r2SCAN predicts that Hf7Ti2P in Cmcm (no spin) has a volume of 20 Å³/atom.